Computed values

crystal  case  functional  O Hirshfeld spin population  lowest Hirshfeld spin population on a single Cl atom  highest Cl Hirshfeld spin population  Hirshfeld spin density on the pyridine ligand
gaseous WOCl4(py)⁺  doublet, cation of: tetrachlorooxo(pyridine)tungsten  ωB97X-D3(BJ)  0.00  0.00  0.61  0.00